Formula; Symmetry; Case; Theory; Remark; Result
AlMg₂AgS₄; I-42m, No. 121; migration of the Ag vacancy, ion charge: 1, path: the easiest; HSE06 on a learned potential's paths; -; diffusion barrier 1.34 eV
orthorhombic disilicon dinitride oxide; -; interstitial B diffusion, +3 charge state; HSE06; this method missed its lab check; Em along [0 0 1] 1.59 eV
MgNb2O6; Pbcn; O migration by the vacancy mechanism, charge: -2, path: the easiest; r2SCAN on a learned potential's paths; -; diffusion barrier 1.05 eV
rutile germanium(IV) oxide; -; interstitial Cu diffusion, +2 charge state, unpaired electrons: 1; RPA+ on HSE06's orbitals; this method missed its lab check; Em along [0 0 1] 0.37 eV
wurtzite zinc monoxide; P6₃mc, No. 186; diffusion of the F_O-Va_O complex, +1 charge state; HSE06; -; "migration barrier in the (0 0 1) plane 2.54 eV; max. ETS over solute jumps 2.54 eV"
ZrO2; -; Cu migration by the interstitial mechanism, monoclinic, charge +2, unpaired electrons: 1; HSE06; "In earlier runs, with structures that HSE06 relaxed itself, its barrier was 2.87 eV, so r2SCAN's may not suit this or the later methods; this method missed its lab check"; three-dimensional diffusion barrier 3.04 eV
Si3N4; -; Au migration by the interstitial mechanism, β-phase, charge -1; CCSD(T) embedded in RPA+; this method missed its lab check; Em along [0 0 1] 0.14 eV
wurtzite aluminium nitride; P6₃mc, No. 186; interstitial Li diffusion, +1 charge state; r²SCAN; -; "Em along [0 0 1] 1.44 eV; upper limit of the migration energy for three-dimensional diffusion 1.79 eV"
TiZrBa₂O₆; Fm-3m, No. 225; migration of the Ba vacancy, ion charge: 2, path: the easiest; r2SCAN on a learned potential's paths; -; diffusion barrier 4.83 eV
wurtzite beryllium monoxide; P6₃mc, No. 186; interstitial Ga diffusion, +3 charge state; HSE06; -; migration barrier in the (0 0 1) plane 2.16 eV
BN; F-43m; Ge migration by the interstitial mechanism, zinc-blende, charge +2; r²SCAN; -; three-dimensional migration energy 4.93 eV
scandium sesquitelluride; Fddd, No. 70; migration of the Te vacancy, ion charge: -2, path: the easiest; r2SCAN+rVV10 on a learned potential's paths; -; diffusion barrier 1.61 eV
monoclinic hafnium(IV) oxide; -; interstitial Al diffusion, +3 charge state; HSE06; this method missed its lab check; migration barrier in the (1 0 0) plane 2.49 eV
AlAs; -; Br migration by the interstitial mechanism, zinc-blende, charge -1; RPA+ on HSE06's orbitals; not checked against measurements; three-dimensional diffusion barrier 0.72 eV
Ga2O3; -; Sn migration by the vacancy mechanism, β-phase, on Ga's site, paired with a vacancy of Ga, charge -2; r²SCAN; "r2SCAN's barrier changed by -0.33 eV from the smaller supercell to the larger, so it may not be converged in the cell's size; this method missed its lab check"; Em along [0 1 0] 2.80 eV
ZnSe; -; Pt migration by the interstitial mechanism, zinc-blende, charge 0; RPA+ on r2SCAN's orbitals; this method missed its lab check; three-dimensional diffusion barrier 0.66 eV
zinc-blende ZnTe; -; interstitial Hf diffusion, +2 charge state; RPA+ on r2SCAN's orbitals; this method missed its lab check; three-dimensional diffusion barrier 0.86 eV
SiC; -; V migration by the interstitial mechanism, 3C, charge +2, unpaired electrons: 3; HSE06; "If the spin changes on the way, to 1 unpaired electrons, the barrier in r2SCAN could be as low as 2.49 eV; If the spin changes on the way, to 1 unpaired electrons, the barrier in HSE06 could be as low as 2.58 eV; this method missed its lab check"; three-dimensional diffusion barrier 2.86 eV
zinc-blende gallium monophosphide; -; interstitial Hf diffusion, +4 charge state; CCSD(T) embedded in RPA+; The region's orbitals weren't clearly set apart from the rest in both structures, so the two regions may not be alike; three-dimensional diffusion barrier 2.47 eV
bulk 2H-moly disulfide; -; interstitial Na diffusion, +1 charge state; RPA+ on r2SCAN's orbitals; "r2SCAN's barrier changed by -0.16 eV from the smaller supercell to the larger, so it may not be converged in the cell's size; this method missed its lab check"; migration barrier in the (0 0 1) plane 1.18 eV
diamond-cubic germanium; Fd-3m, No. 227; interstitial Co diffusion, +1 charge state, unpaired electrons: 2; HSE06; The search reached its limit of time before it had tried every likely hop, so a lower path is likelier than usual; three-dimensional migration energy 0.45 eV
SnGa₂MgN₄; I-42m, No. 121; migration of the Mg vacancy, ion charge: 2, path: the easiest; r2SCAN on a learned potential's paths; -; diffusion barrier 4.13 eV
corundum aluminum(III) oxide; R-3c, No. 167; interstitial Hf diffusion, +4 charge state; r²SCAN; 1 of the search's elastic bands or relaxations gave no result, which could hide a lower path; three-dimensional migration energy 4.30 eV
zinc-blende indium monophosphide; F-43m, No. 216; interstitial Al diffusion, +1 charge state; HSE06; -; three-dimensional migration energy 0.89 eV
Pt₅ZrSi; P4/mmm, No. 123; interstitial Pt diffusion, path: the easiest; r2SCAN on a learned potential's paths; -; diffusion barrier 1.31 eV
GaAs; -; Cr migration by the interstitial mechanism, zinc-blende, charge +1, unpaired electrons: 5; HSE06; -; three-dimensional diffusion barrier 0.50 eV
diamond-cubic elemental silicon; -; diffusion of the Bi_Si-Va_Si complex, -1 charge state, unpaired electrons: 2; RPA+ on r2SCAN's orbitals; "If the spin changes on the way, to 0 unpaired electrons, the barrier in r2SCAN could be as low as 1.65 eV; If the spin changes on the way, to 0 unpaired electrons, the barrier in HSE06 could be as low as 1.52 eV; The program warned of lost_moment; this method missed its lab check"; three-dimensional diffusion barrier 1.81 eV
rhombohedral lithium metatantalate; R3c, No. 161; interstitial C diffusion, -2 charge state; HSE06; The lowest form's or the saddle's largest moves, in the smaller cell and then in HSE06, add up to over 0.8 Å, so HSE06's value is less sure; three-dimensional migration energy 1.12 eV
fcc elemental rhodium; Fm-3m, No. 225; diffusion of the Au_Rh-Va_Rh complex; r²SCAN; -; "three-dimensional migration energy 1.91 eV; max. ETS over solute jumps 1.29 eV; Arrhenius activation energy for diffusion 3.47 eV; energy of vacancy formation 1.81 eV; solute–vacancy pair binding energy (negative = repulsive) 0.24 eV"
diamond-cubic carbon; Fd-3m, No. 227; interstitial Sb diffusion, +1 charge state, unpaired electrons: 2; r²SCAN; "The final single points moved r2SCAN's barrier by +0.16 eV, so it depends on the k-points, or on which electronic state a run finds; If the spin changes on the way, to 0 unpaired electrons, the barrier in r2SCAN could be as low as 5.20 eV; If the spin changes on the way, to 0 unpaired electrons, the barrier in HSE06 could be as low as 5.27 eV"; three-dimensional migration energy 6.29 eV
hexagonal lanthanum sesquioxide; -; interstitial C diffusion, -2 charge state; r²SCAN; this method missed its lab check; migration barrier in the (0 0 1) plane 1.96 eV
HfSiO4; -; N migration by the vacancy mechanism, zircon-type, on O's site, paired with a vacancy of O, charge +1; RPA+ on r2SCAN's orbitals; "In r2SCAN a form with the empty site further from the guest, or the host further rearranged, lies up to 0.4 eV below the lowest compact form; this method missed its lab check"; Em along [1 0 0] 2.24 eV